Formula & Space group & Case & Theory & Remark & Result \\
\hline
diamond cubic Si & Fd-3m & (001) surface, 17.8 Å film, hydrogen-capped & HSEsol & - & CBM depth below vacuum 3.79 eV \\
LiGe$_2$N$_3$ & Cmc2$_1$ & - & PBEsol & - & V/N 11.1 A^3/atom \\
2H-GaCuO$_2$ & P6$_3$/mmc & N atom occupying an O lattice site (N$_\text{O}$), site fraction 1/16 & PBEsol & doubtful & total magnetic moment per cell 1 Bohr magnetons \\
MgCaTe$_4$ & P2$_1$/c & - & GLLB-SC & - & m$_h$* (harmonic average over directions) 0.598 mₑ \\